gas-to-solid reaction forming one ZrSi₂(s) from ZrCl₄(g) and 2 SiH₃CH₃(g), with 2 CH₄(g) and 4 HCl(g) as by-products by optB88-vdW//rev-vdW-DF2 (remark: this method missed its lab check, putting depositions too far uphill) => ZPE-uncorrected reaction energy (electronic energies only) 3.17 eV, reaction free energy at 200 °C with each gas at 1 bar 1.69 eV, reaction free energy at 300 °C with each gas at 1 bar 1.38 eV, reaction free energy at 400 °C with each gas at 1 bar 1.07 eV
the reaction 2 MoOCl4(g) + 4 SiH3Cl(g) → MoSi2(s) + MoO2Cl2(g) + 2 SiCl2(g) + 3 Cl2(g) + 6 H2(g) by r2SCAN+rVV10//rev-vdW-DF2 (remark: this method missed its lab check, putting depositions too far uphill) => ZPE-uncorrected reaction energy (electronic energies only) 8.31 eV, reaction free energy at 200 °C with each gas at 1 bar 4.55 eV, reaction free energy at 300 °C with each gas at 1 bar 3.85 eV, reaction free energy at 400 °C with each gas at 1 bar 3.14 eV
reaction Ti(CH3)Cl3(g) + 2/3 Si3H8(g) → TiSi2(s) + 2/3 H2(g) + CH4(g) + 3 HCl(g) by rev-vdW-DF2 (remark: this method missed its lab check, putting depositions too far uphill) => ZPE-uncorrected reaction energy (electronic energies only) 0.74 eV, reaction free energy at 200 °C with each gas at 1 bar -0.66 eV, reaction free energy at 300 °C with each gas at 1 bar -0.96 eV, reaction free energy at 400 °C with each gas at 1 bar -1.25 eV
reaction 7/2 [Al(N(CH3)2)3]2(g) + ZrI4(g) → ZrAl3(s) + 4 Al(N(CH3)2)2I(g) + 13 CH3NCH2(g) + 13/2 H2(g) by optB88-vdW//rev-vdW-DF2 (remark: this method missed its lab check, putting depositions too far uphill) => ZPE-uncorrected reaction energy (electronic energies only) 25.69 eV, reaction free energy at 200 °C with each gas at 1 bar 8.49 eV, reaction free energy at 300 °C with each gas at 1 bar 5.44 eV, reaction free energy at 400 °C with each gas at 1 bar 2.37 eV